Zr3RhGa5 (P31m), neutral Ga-on-Zr antisite, 27-atom cell by r2SCAN -> density of states N(E) averaged over approximately EF ± 0.4 eV 0.398 states/eV per atom
Rh6Sn6SbS5 (P1), far pair by PBEsol -> calculated energy of the lowest unoccupied state relative to the highest occupied state 0.000 eV
Si3Sn2 (I-4m2), Sn_Si^0 (site 2 of 3), supercell of 30 atoms by r2SCAN -> mean outward displacement of first-shell atoms from the defect site 0.166 Å, maximum host-atom displacement 0.181 Å
Au4Ni5 (I4/mmm) by BEEF-vdW (remark: doubtful: it includes the strain energy of another functional's geometry) -> E_f 0.15 eV atom⁻¹
EuRu2As2, (101) film, about 8 Å thick, with Sb for the outermost As by PBEsol+U -> density of states N(E) averaged over approximately EF ± 0.2 eV 0.824 states/eV per atom, spin polarization P close to the Fermi level 1.57 %, highest spin moment of any atom 6.726 μB
Si3Sn (P3m1), Sb_Si (site 3 of 9), 1 out of 27 by r2SCAN+rVV10 -> density of states N(E) averaged over approximately EF ± 0.4 eV 0.172 states/eV per atom
CoPdNi3 (Cm) by PET-OMat-S (machine-learned potential) -> softest optical mode frequency at q = 0 (negative if unstable) 132.0 cm^-1
Al2NiPt3 (C2/m), Ag_Pt (next to 6 Al, 2 Ni and 4 Pt), 1 out of 18 by r2SCAN+SOC (remark: doubtful: it includes the strain energy of another functional's geometry) -> substitution energy E_sub 1.55 eV
Ba2BiNSr (P4/mmm), Sr_Ba^0, supercell of 30 atoms by HSE06 (remark: doubtful) -> calculated largest Eg near the Fermi energy 0.280 eV
LaO6PtSb (P312) by HSE06 -> E_f -1.83 eV atom⁻¹
SrGa4O7 (C2/c) by LDA (remark: doubtful: it includes the strain energy of another functional's geometry) -> E_f -2.27 eV atom⁻¹
Co2Ni(1 1 0) (I4/mmm), thickness t = 5.2 Å by PBEsol -> net magnetization 1.46 μ_B/atom